Task: estimate the DFT (LDA) result for the magnesium cadmium zinc oxide MgCdZn2O4 [No. 6] (remark: doubtful: it includes the strain energy of another functional's geometry).
Answer: energy of mixing from CdZnO2 and MgZnO2 in the Pmc21 structure 15.50 meV/atom